Simulation summary

We ran DFT (r2SCAN) on As substituting for O (site 2 of 3) in Fe3O4 (Cmcm) (1 in 24) and found that its highest spin moment of any atom is 3.882 Bohr magnetons. We ran N12-SX on the (110) surface of KPbF2Br (Cmcm) (10.8 Å film) and found that its valence band maximum below the vacuum level is 5.99 eV. We ran DFT (r2SCAN) on the (100) surface of Zr2Co2Sn (P4/mbm) (14.2 Å film) and found that its electronic density of states near the Fermi level (within about 0.2 eV) is 0.702 states/eV per atom. When RhPt4 (R-3m) is calculated with r²SCAN+SOC (remark: doubtful: it includes the strain energy of another functional's geometry), the E_form is 0.00 eV atom⁻¹. When a silicon dopant on an aluminum site (site 3 of 4) in ScHf3Al8 (P3m1, no. 156) (site fraction 1/24) is calculated with DFT (PBEsol), the electronic density of states near the Fermi level (within about 0.4 eV) is 0.396 states/eV per atom. When the (11-20) surface of BeHgZn2S4 (R3m) (9.4 Å film) is calculated with hybrid DFT (HSE06), the mean nearest-neighbour distance is 2.242 Å, the film thickness measured between the outermost atomic centers is 8.675 Å and the shortest interatomic distance is 2.012 Å. We ran DFT (r2SCAN) on HfIrNi2Ge2 (P4mm) and found that its electronic density of states near the Fermi level (within about 0.4 eV) is 0.701 states/eV per atom. When the (100) surface of SrPdAuSn2 (P4/nmm) (9.3 Å film) is calculated with rMS-RPBEl, the electronic density of states near the Fermi level (within about 0.2 eV) is 0.543 states/eV per atom. We ran optB88-vdW on a (100)-oriented surface of Zr2FeSi2 (P4/mbm, no. 127) (film thickness 6.1 Å) and found that its work function is 3.48 eV. When a neutral strontium-on-lanthanum antisite (site 3 of 3) in SrLa3Ti4O12 (Pmm2, no. 25) (40-atom host supercell) is calculated with hybrid DFT (HSE06), the electronic density of states near the Fermi level (within about 0.4 eV) is 0.276 states/eV per atom. We ran DFT (r2SCAN) on a (010)-oriented surface of Ge3Se4 (C2/m, no. 12) (film thickness 3.7 Å) and found that its surface energy γ is 0.18 J/m^2. We ran DFT (PBEsol) on a (11-20)-oriented surface of Sr2Zn2GeSn (P-6m2, no. 187) (film thickness 8.9 Å) and found that its electron affinity is 3.31 eV. We ran HISS+SOC on Mg substituting for Sc (12-fold site) in Sc5Pd4Si6 (C2/m) (1 in 10) and found that its electronic density of states near the Fermi level (within about 0.4 eV) is 0.220 states/eV per atom. We ran EAM (force field) on Zr5Pt (Cmmm, no. 65) (remark: doubtful: it relaxed to a cell whose proportions differ from the given one's by over 8%) and found that its atomic volume is 22.1 A^3/atom. When ordered Mo0.75W0.25Pt (Fmm2, no. 42) is calculated with AM05 (remark: doubtful: it includes the strain energy of another functional's geometry), the E_form is -0.33 eV atom⁻¹. When SrLa3Ag2Zn2 (Cm, no. 8) is calculated with DFT (PBEsol), the atomic volume is 26.8 A^3/atom.